At the rev-vdW-DF2 level, WNbSe2Te2 (P3m1) shows a lattice constant a of 3.488 Å, a c-axis length of 13.41 Å, a theoretical density of 8.104 g cm⁻³, a mean NN distance of 2.644 Å, a min. Te–1NN distance of 2.740 Å and a longest Te bond length in the first coordination shell of 2.796 Å.

According to PET-MAD-S 1.6+D3(BJ) (machine-learned potential), ordered In0.5Ga0.5As (P3m1) has a mean atomic volume of 25 Å^3/atom.

According to PET-OMat-S (machine-learned potential), WVB4 (P-6m2) has a second-order elastic constant C44 of 219.6 GPa.

According to PBE, CuAu-ordered In0.5Ga0.5Sb (P-4m2) (shear strain of +5.4% between the [110] and [001] directions) has a strain energy of 8.874 meV per atom and a shear stress of 1.582 GPa.